* baddeleyite (O$_{2}$Zr), Sc$_{Zr}$–Al$_{Zr}$, charge -1, spin 1/2, about C1 symmetry, nucleus: Sc with 7 O at 2.06 to 2.37 Å, part of the defect, 2.37 Å from the atom with the most spin: DD-PBE0 on HSE06 geometries (remark: transition-metal guests' couplings missed their lab check; this charge is never the stable one) Fermi contact hyperfine coupling of ⁴⁵Sc -9.00 MHz, axial ⁴⁵Sc HFC parameter b (A$_{∥}$ = A$_{iso}$ + 2b) 0.33 MHz
* ordered Hf$_{0.5}$Zr$_{0.5}$O$_{2}$ (Pc, No. 7), Sc$_{Hf}$–La$_{Hf}$, polar orthorhombic phase, Hf and Zr in alternate (001) planes, charge -1, spin 1/2, about C1 symmetry, nucleus: Sc with 7 O at 2.06 to 2.31 Å, part of the defect, 2.1 Å from the atom with the most spin: HSE06 (remark: transition-metal guests' couplings missed their lab check; this charge is never the stable one) Fermi contact hyperfine coupling of ⁴⁵Sc -18.5 MHz, axial ⁴⁵Sc HFC parameter b (A$_{∥}$ = A$_{iso}$ + 2b) 1.07 MHz